Computed values

Calculations on the dilute limit of N doping in AlZr₄C₃ (space group #194) with DFT (r2SCAN) yield a heat of solution of N on C's site of -3.47 eV, a heat of solution of N on C's site at saturation of 0.15 eV and a change of volume by one atom of N on C's site of -2.5 Å³.
With OFR2, we obtain for Pt₂Cr (space group #139) a formation energy of -0.36 eV per atom.
With r2SCAN+rVV10, we obtain for GaZn₂LiSe₄ (space group #82) a magnetic moment of 0.00 μB per atom.
With DFT (r2SCAN), we obtain for AlZn₂Ta (space group #123) a bulk modulus of 145 GPa.
With DFT (r2SCAN), we obtain for SrPd6Sb4 (space group P-6m2) a magnetic moment of 0.00 μB per atom.
Calculations on TiFeSbO₆ (space group #102) with r2SCAN+U yield a density of 5.44 g/cm³ and an energy above competing phases of 6 meV/atom.
With DFT (r2SCAN), we obtain for the dilute limit of P doping in Fe₂Si₃ (space group #164) a heat of solution of P of -0.23 eV, a heat of solution of P at saturation of 0.42 eV and a change of volume by one atom of P of -1.0 Å³.
Calculations on GaSiO₃ (space group #162) with hybrid DFT (HSE06) yield a calculated least direct gap of 5.44 eV.
With the RPA on formation and cohesion (on r2SCAN's orbitals), we obtain for Zr₄N₃ (space group #12) (remark: from hcp Zr) a formation energy by the RPA of -1.63 eV per atom.
Calculations on Y3Zr2N4 (space group P-3m1) (no spin) with DFT (r2SCAN) yield a formation energy of -1.71 eV per atom.
With r2SCAN+U, we obtain for BaYFeO4 (space group Pnma) a magnetic moment of 0.00 μB per atom.
With r2SCAN+rVV10, we obtain for Be₂Zr (space group #191) a volume of 13.6 Å³ per atom.